Computed values

## reaction Ru(CH2CHCHCH2)(PhEt)(g) + 26/3 O3(g) → Ru(s) + 12 CO2(g) + 6 H2(g) + 2 H2O(g), PhEt: ethylbenzene
optB88-vdW//rev-vdW-DF2 results
remark: this method missed its lab check, putting depositions too far uphill
ΔE_rxn (electronic): -64.39 eV
free energy of reaction, ΔG_r, at 200 °C and a partial pressure of 1 bar for each gas: -71.40 eV
free energy of reaction, ΔG_r, at 300 °C and a partial pressure of 1 bar for each gas: -72.72 eV
free energy of reaction, ΔG_r, at 400 °C and a partial pressure of 1 bar for each gas: -74.04 eV

## reaction Cu(acac)2(g) + Si2H6(g) → Cu(s) + 2 SiH3OC(CH3)(CHC(CH3)(O))(g), acac: acetylacetonate
rev-vdW-DF2 results
remark: this method missed its lab check, putting depositions too far uphill
ΔE_rxn (electronic): -1.68 eV
free energy of reaction, ΔG_r, at 200 °C and a partial pressure of 1 bar for each gas: -1.61 eV
free energy of reaction, ΔG_r, at 300 °C and a partial pressure of 1 bar for each gas: -1.61 eV
free energy of reaction, ΔG_r, at 400 °C and a partial pressure of 1 bar for each gas: -1.60 eV

## reaction Ir(C2H4)2Cp(g) + 16/5 N2H4(g) → Ir(s) + 32/5 HCN(g) + 9/2 H2(g) + 13/5 CH4(g)
rev-vdW-DF2 results
remark: this method missed its lab check, putting depositions too far uphill
ΔE_rxn (electronic): 3.69 eV
free energy of reaction, ΔG_r, at 200 °C and a partial pressure of 1 bar for each gas: -4.27 eV
free energy of reaction, ΔG_r, at 300 °C and a partial pressure of 1 bar for each gas: -5.60 eV
free energy of reaction, ΔG_r, at 400 °C and a partial pressure of 1 bar for each gas: -6.94 eV

## reaction Ru(EtCp)2(g) + AlH3(N(CH3)3)(g) → RuAl(s) + 3/2 CH3CCH(g) + 23/4 C2H4(g) + HCN(g)
optB88-vdW//rev-vdW-DF2 results
remark: this method missed its lab check, putting depositions too far uphill
ΔE_rxn (electronic): 5.77 eV
free energy of reaction, ΔG_r, at 200 °C and a partial pressure of 1 bar for each gas: 0.25 eV
free energy of reaction, ΔG_r, at 300 °C and a partial pressure of 1 bar for each gas: -0.82 eV
free energy of reaction, ΔG_r, at 400 °C and a partial pressure of 1 bar for each gas: -1.88 eV